DFT results

According to r2SCAN+U, CsBa2Co2F11 (space group I-4m2) has a largest on-site spin moment (sphere-integrated) of 3.13 μB, a mean spin-splitting energy over the uppermost 1 eV of the occupied bands of 0.010 eV, a splitting between spin-up and spin-down bands averaged over the bottom 1 eV of empty states of 0.007 eV and an energy by which the best altermagnetic configuration is favored over the best non-altermagnetic one of 0.5 meV per magnetic atom.
At the r2SCAN meta-GGA level, monoclinic FeCu5 (space group C2/m, No. 12) shows a number of electrons in occupied 3d states per Fe atom of 6.7, a centre of gravity of the occupied Fe 3d states with respect to the Fermi energy of -3.01 eV, a number of electrons in occupied 3d states per Cu atom of 9.8 and a centre of gravity of the occupied Cu 3d states with respect to the Fermi energy of -3.11 eV.
At the r2SCAN+rVV10 level, triclinic C9H18N4O6 (space group P1, No. 1) shows a formation energy per atom of -0.53 eV atom⁻¹.
According to r2SCAN+U, monoclinic KMnSn3O8 (space group Cm, No. 8) has a magnitude of the Mn spin magnetic moment with spin-orbit coupling of 3.34 μB and a net spin magnetisation including spin-orbit coupling of 4.00 μB per formula unit.
According to r2SCAN meta-GGA, hexagonal barium fluoride (BaF2) (space group P-62m, No. 189) has an electron effective mass of 0.63 mₑ.
At the r2SCAN meta-GGA level, hexagonal Y8Se (space group P-62m, No. 189) shows a density of electronic states at ε_F of 0.76 per eV per atom.
At the r2SCAN meta-GGA level, tetragonal BaIrPdGa2 (space group P4/nmm, No. 129) shows a CIELAB lightness L* of 80, a CIELAB a* (+ red, − green) of -2, a CIELAB b* of 2 and a CIELAB chroma C* of 3.
According to r2SCAN meta-GGA, Sc4RhPd2Ag (space group R-3m) has a worst-axis ρ_0λ of 12.1 ×10⁻¹⁶ Ω m².
According to r2SCAN meta-GGA, monoclinic La2Sc3In4 (space group P2_1/c, No. 14) has a 46 component of the elastic stiffness tensor in Voigt notation of -9.3 GPa.
According to r2SCAN meta-GGA, Na3Al(HPO4)(PO4)(OH) (space group C2/m) has an energy offset between the first and second valence bands of 0.15 eV.
According to r2SCAN+U shifted to the HSE06 gap, monoclinic Bi2NiInO6 (space group Pc, No. 7) has a refractive index at 589 nm nearly normal to the bc plane of 2.16, an index of refraction at 589 nm for light polarized 5° from the c-axis of 2.22 and an index of refraction for b-polarized light (589 nm) of 2.29.
At the r2SCAN meta-GGA level, tetragonal MoMnRh6 (space group P4/mmm, No. 123) shows an atomic volume of 13.9 A^3/atom.